According to B3LYP-D4/C-PCM with no outer waters, aqueous [Rh(NH3)(H2O)5]³⁺ (octahedral, singlet) has a Rh–NH3 bond length of 2.025 angstrom, a shortest Rh–O(water) distance of 2.044 angstrom and a longest Rh–OH2 bond length of 2.096 angstrom.